Simulation summary

r2SCAN+D3(BJ) gives Sn$_2$SSe$_3$ (space group P2/m, monoclinic) a formation energy of -0.47 eV per atom.

PET-OMat-S (machine-learned potential) predicts that MnCo (space group P-6m2) has a formation energy of 0.02 eV per atom.

DFT (PBE) gives GeC3Si12 (space group Pm) (remark: doubtful: it includes the strain energy of another functional's geometry) a formation energy of 0.24 eV per atom.

DFT (PBEsol) gives Sn$_2$PbSeTe$_2$ (space group P3m1, trigonal) a formation energy of -0.36 eV per atom.